First-principles data

O vacancy near the amorphous SiO2/amorphous InGaZnO4 interface, z = 2.2 Å into a-InGaZnO4 (z = 0 at interface 1), bonding neighbors: 1 Ga, 1 In, 1 Zn by HISS (remark: one site in one model; the glass itself may hold the carrier; a lower structure may be missing; the same calculation in HSE06 missed its lab check) => transition level above valence band of amorphous InGaZnO4 (+2/0) 3.15 eV